DFT results

Within r2SCAN+rVV10, the band of the C-C stretch of CH bonded to two C and Pt (mixed with the scissor of CH2 bonded to C and Ir; the lower in wavenumber of 2 such; one mode per cell) at the reacting site after the step Pt(MeCp)Me3 → C9H15Pt* + H* (Pt(MeCp)Me3 dissociates at a C-H bond of the ring's methyl) on O/Ir(111) at θ = 1/4 ML, fcc hollow sites, (2×2) (cell area 1.0 nm²) (remark: the product may have lower forms) is found to have an average length of the bonds undergoing the stretching vibration of 1.408 Å, an interatomic force constant along the bond axis, from the Cartesian Hessian of 31.0 eV/Å² and a relative weight of the specified vibration in the band of 56 %. Within DFT (PBEsol), the band of the rock of CH3 bonded to C (mixed with the C-O stretch of O bonded to Al and C; the 2nd highest in wavenumber of 3 such; one mode per cell) at the reacting site after the step O-SiMe3* + AlMe2(OiPr) → O-AlMe(OiPr)* + SiMe4 (earlier: SiMe3(NMe2) binds at O-H and loses NMe2 as HNMe2) on (101)-oriented alpha-cristobalite SiO₂ with 4.9 Q3 Si-OH surface sites per nm² (cell area 1.6 nm²) (remark: such values missed their lab check in r2SCAN+rVV10; the product may have lower forms) is found to have a harmonic frequency ω of 1113 cm^-1. Within TASK, S substituting for O near the interface of amorphous HfO₂ on single-layer WS₂ (at a depth of 3.0 Å in amorphous HfO₂ from interface 1, 3-fold coordinated by Hf) (remark: one site in one model; includes a wider rearrangement of the stack; not converged with the cell's size; the same calculation in HSE06 missed its lab check) is found to have an effective correlation energy U for defect charge q = +3 of -1.70 eV, an effective correlation energy U for defect charge q = +2 of 1.83 eV and an effective correlation energy U for defect charge q = +1 of -2.35 eV. Within LAK on r2SCAN geometries, an O atom (bonded to 3 In and 1 Ga; 3.60 Å from the defect) at interstitial H (charge -1; as a hydroxyl; nearest metals Zn at 2.4 Å, In at 2.7 Å, In at 3.1 Å, Ga at 3.1 Å and Ga at 3.2 Å) in In-Ga-Zn oxide (amorphous, 4:1:1 metal atomic ratio) (remark: such values missed their lab check; a learned potential made the glass; it may ionize in a larger cell; metals trap two of the electrons, and in HSE06 such forms are almost never as stable as charge +1; includes a lasting rearrangement of the glass) is found to have a ¹⁷O quadrupole coupling constant (C_Q) of -2.56 MHz. Within r2SCAN meta-GGA, an O atom (bonded to 1 Ga and 3 Zn; 2.93 Å from the defect) at an O vacancy with one H 2.8 Å away (charge -1; as H on metal; the missing O was bonded to 2 Ga and 1 Zn; the metals nearest to the vacant site are Ga at 1.5 Å, Zn at 1.9 Å, Ga at 2.1 Å, Zn at 3.3 Å and Ga at 3.4 Å) in amorphous Ga-Zn-O with Ga:Zn = 1:1 (remark: such values missed their lab check; a learned potential made the glass; metals trap two of the electrons; the sign means little, as η is near 1) is found to have a ¹⁷O quadrupole coupling constant (C_Q) of -3.10 MHz and a η (EFG) of 0.92. A vanadium substitutional on Ti in anatase TiO₂ (net magnetization 0 μB (q = +1), 1 μB (q = 0)) was studied in r2SCAN meta-GGA (remark: the carrier changes its orbital on the way; the host also self-traps holes; such barriers missed their lab check, and real ones can be far lower), where its classical hole trapping barrier from configuration-coordinate potential energy curves, defect charge 0 before capture equals 0.51 eV and its Marcus barrier for hole capture in charge state 0 equals 0.36 eV. Within rev-vdW-DF2, Ru at the coincidence interface of Ir(111) with two sheets of graphene (one solute atom per 0.83 nm², matched at 13:16 surface cells, rotated by 13.9°, graphene strained by -0.5% and -0.5%) (remark: the same calculation in r2SCAN missed its lab check; an idealized interface, with no sites tried inside the graphene) is found to have a change in work of separation per solute atom (Rice-Wang model, solute left on the graphene surface, negative for embrittlement) of 5.54 eV. A Si–Mg defect pair (SiN–MgSi) in beta-Si₃N₄ (N site in a shell of 3 Si, mean radius 1.74 Å, charge states -1 and -2 with net moments of 0 μB and 1 μB respectively, the -1 state being metastable) was studied in DD-r2SCAN, where its offset ΔQ of the potential energy curve minima for charge states -1 and -2 equals 3.27 amu^½ Å and its maximum ionic displacement between the -1 and -2 charge states equals 0.48 Å.